| compound | space group | method | remark | formation energy [eV per atom] | expt. |
|---|---|---|---|---|---|
| Li<sub>8</sub>SiGeO<sub>8</sub> | Amm2 | LDA | - | -2.48 | - |
| BiSnSbTe<sub>4</sub> | R3m | LDA | - | -0.20 | - |
| Ti<sub>2</sub>FeS<sub>2</sub>Se<sub>2</sub> | C2/m | PBE | doubtful: it includes the strain energy of another functional's geometry | -0.98 | - |
| SnSiO4 | Immm | MACE-MPA-0 (machine-learned potential) | - | -2.17 | - |
| HfSnO<sub>3</sub> | R-3 | rev-vdW-DF2 | - | -2.76 | - |
| bridgmanite (MgSiO<sub>3</sub>) | Pnma | PBEsol | doubtful: it includes the strain energy of another functional's geometry | -2.77 | formation enthalpy -1445.1 kJ/mol (perovskite (orthorhombic), 298 K) |
| Hg2P3Cl | C2/c | PBEsol | - | -0.24 | - |
| Li4SiCPN3 | Amm2 | PBEsol | - | -0.36 | - |